Computed values

| crystal | symmetry | system | functional | electron effective mass m* [m_0] |
|---|---|---|---|---|
| PbIn2SnO6 | R-3 | - | r2SCAN | 0.30 |
| KNbO3 | Amm2 | at 2.5 GPa | r2SCAN | 0.50 |